DFT results

[r2SCAN] CuAl2 (space group I4/mcm), unsupported (100) film with a thickness of 0.8 nm, made, 8 atomic planes, both surfaces truncated at the Al plane 1.09 Å above the next Al plane, ordered array of 3.5 H adatoms per nm² on the upper surface, current in the [001] direction at 300 K (remark: not checked against measurements): ballistic conductance per unit width for a Fermi level shift of -0.2 eV = 7.62 G₀/nm, ballistic conductance per unit width for a Fermi level shift of -0.1 eV = 7.40 G₀/nm, ballistic conductance per unit width for a Fermi level shift of +0.1 eV = 6.77 G₀/nm, ballistic conductance per unit width for a Fermi level shift of +0.2 eV = 6.84 G₀/nm
[PBEsol on rescaled r2SCAN geometries] MoP (space group P-6m2), unsupported (10-10) film with a thickness of 0.84 nm, made, 6 atomic planes, asymmetric terminations, P-terminated upper surface with an ordered array of 9.7 O adatoms per nm², 300 K, current parallel to [0001] (remark: not checked against measurements): ballistic conductance per unit width for a Fermi level shift of -0.2 eV = 8.43 G₀/nm, ballistic conductance per unit width for a Fermi level shift of -0.1 eV = 6.41 G₀/nm, ballistic conductance per unit width for a Fermi level shift of +0.1 eV = 4.25 G₀/nm, ballistic conductance per unit width for a Fermi level shift of +0.2 eV = 4.20 G₀/nm
[PBEsol on rescaled r2SCAN geometries] NbSi2 (space group P6222), unsupported (10-10) film with a thickness of 0.37 nm, made, 5-layer slab, Si-terminated on both sides, outermost Si–Si interlayer spacing 0.66 Å before relaxation, transport along [0001] at 300 K (remark: not checked against measurements): ballistic conductance normalised to width = 1.84 G₀/nm, area-specific ballistic conductance G_bal/A = 0.387 ×10¹⁵ S/m², specific ballistic conductance (G/A) divided by its bulk value = 1.10, σ/σ_bulk (same constant τ) = 1.23
[PBEsol on rescaled r2SCAN geometries] Cu2Al3 (space group P-3m1), unsupported (11-20) film with a thickness of 0.61 nm, made, at 300 K, for charge transport in the [0001] direction in a slab of 3 atomic planes (remark: not checked against measurements): ballistic conductance normalised to width = 4.44 G₀/nm, area-specific ballistic conductance G_bal/A = 0.559 ×10¹⁵ S/m², specific ballistic conductance (G/A) divided by its bulk value = 0.977, σ/σ_bulk (same constant τ) = 0.866
[PBEsol on rescaled r2SCAN geometries] Pd2Al3 (space group P-3m1), unsupported (0001) film with a thickness of 2.06 nm, made, 20 atomic layers thick, terminated on each side by Al 1.02 Å above the next Pd plane before relaxation, current in the [1-100] direction at 300 K (remark: not checked against measurements): ballistic conductance normalised to width = 14.0 G₀/nm, area-specific ballistic conductance G_bal/A = 0.528 ×10¹⁵ S/m², specific ballistic conductance (G/A) divided by its bulk value = 0.926, σ/σ_bulk (same constant τ) = 0.963
[PBEsol on rescaled r2SCAN geometries] Ru (space group P63/mmc), free-standing 2.99 nm thick (0001) film, 14 atomic layers, with 7.9 H atoms/nm² adsorbed in an ordered layer on the top face, 300 K, current along [11-20] (remark: not checked against measurements): ballistic conductance normalised to width = 53.9 G₀/nm, area-specific ballistic conductance G_bal/A = 1.41 ×10¹⁵ S/m², specific ballistic conductance (G/A) divided by its bulk value = 0.958, σ/σ_bulk (same constant τ) = 0.793, ballistic conductance normalised by that of the bare film for the same transport direction = 0.931
[RPBE on rescaled r2SCAN geometries] TiSi2 (space group Cmcm), unsupported (110) film with a thickness of 0.8 nm, made, 14-layer slab, Si-terminated on both sides, outermost Si–Si interlayer spacing 0.40 Å before relaxation, transport along [001] at 300 K (remark: not checked against measurements): ballistic conductance normalised to width = 4.90 G₀/nm, area-specific ballistic conductance G_bal/A = 0.472 ×10¹⁵ S/m², specific ballistic conductance (G/A) divided by its bulk value = 1.29, σ/σ_bulk (same constant τ) = 0.787
[PBEsol on rescaled r2SCAN geometries] Au (space group Fm-3m), unsupported (111) film with a thickness of 0.71 nm, made, 3 layers of atoms, upper face decorated with ordered chlorine adatoms (6.8 nm⁻²), J ∥ [1-21], T = 300 K (remark: not checked against measurements; the adsorbed atoms are so close that they probably repel and overlap): ballistic conductance normalised to width = 7.67 G₀/nm, area-specific ballistic conductance G_bal/A = 0.840 ×10¹⁵ S/m², specific ballistic conductance (G/A) divided by its bulk value = 0.951, σ/σ_bulk (same constant τ) = 0.681, ballistic conductance normalised by that of the bare film for the same transport direction = 0.914
[RPBE on rescaled r2SCAN geometries] Ta2Si (space group I4/mcm), unsupported (110) film with a thickness of 1.16 nm, made, 11 atomic layers thick, terminated on each side by Ta 0.75 Å above the next Si plane before relaxation, current in the [1-1-1] direction at 300 K (remark: not checked against measurements): ballistic conductance per unit width for a Fermi level shift of -0.2 eV = 8.16 G₀/nm, ballistic conductance per unit width for a Fermi level shift of -0.1 eV = 9.50 G₀/nm, ballistic conductance per unit width for a Fermi level shift of +0.1 eV = 7.48 G₀/nm, ballistic conductance per unit width for a Fermi level shift of +0.2 eV = 7.71 G₀/nm
[PBEsol + non-self-consistent spin-orbit coupling on rescaled r2SCAN geometries] IrAl (space group Pm-3m), unsupported (111) film with a thickness of 0.43 nm, made, 5-atomic-layer slab, Al termination on both surfaces, 300 K, current ∥ [10-1] (remark: not checked against measurements): ballistic conductance per unit width for a Fermi level shift of +0.2 eV = 1.80 G₀/nm
[PBEsol + non-self-consistent spin-orbit coupling on rescaled r2SCAN geometries] OsAl (space group Pm-3m), unsupported (110) film with a thickness of 1.91 nm, made, at 300 K, for charge transport in the [001] direction in a slab of 9 atomic planes (remark: not checked against measurements): ballistic conductance normalised to width = 25.0 G₀/nm, area-specific ballistic conductance G_bal/A = 1.02 ×10¹⁵ S/m², specific ballistic conductance (G/A) divided by its bulk value = 0.840, σ/σ_bulk (same constant τ) = 0.627
[PBEsol on rescaled r2SCAN geometries] ScAl (space group Pm-3m), unsupported (100) film with a thickness of 1.18 nm, made, 7-atomic-layer slab, Al termination on both surfaces, 300 K, current ∥ [011] (remark: not checked against measurements): ballistic conductance per unit width for a Fermi level shift of -0.2 eV = 7.49 G₀/nm, ballistic conductance per unit width for a Fermi level shift of -0.1 eV = 6.59 G₀/nm, ballistic conductance per unit width for a Fermi level shift of +0.1 eV = 5.95 G₀/nm, ballistic conductance per unit width for a Fermi level shift of +0.2 eV = 5.44 G₀/nm